First-principles data

formula & symmetry & theory & result \\
\hline
monoclinic La₃YLu₂Sb₃Bi₃ & Cm & r2SCAN meta-GGA & average bond length from Y to its 6 closest atoms 3.150 Å; average bond length from Lu to its 6 closest atoms 3.117 Å \\
monoclinic La₃Y₂LuSb₃Bi₃ & Cm & r2SCAN meta-GGA & average bond length from Y to its 6 closest atoms 3.157 Å; average bond length from Lu to its 6 closest atoms 3.125 Å \\
monoclinic YGaSi₂O₇ & C2 & r2SCAN meta-GGA & average bond length from Y to its 6 closest atoms 2.287 Å; average bond length from Ga to its 6 closest atoms 2.009 Å \\
monoclinic Y₂InSc₃O₆ & C2/m & r2SCAN meta-GGA & average bond length from Y to its 6 closest atoms 2.298 Å; average bond length from In to its 6 closest atoms 2.218 Å \\